## an As dangling bond (backed by two Ga and one Al) near the interface of Al2O3 on As-terminated GaAs(001), 1.0 Å into the GaAs from interface 2, the lower As-terminated (001) face of GaAs against Al2O3, total charge 0, reaction: As• + H2 → As-H + H
DFT-r2SCAN results
remark: one path at one site in one model; the released atom ends up bonded, not free; not checked against measurements
energy of the initial state relative to the neutral passivated site alone and a free H atom: -1.62 eV
energy of the transition state relative to the neutral passivated site alone and a free H atom: -1.14 eV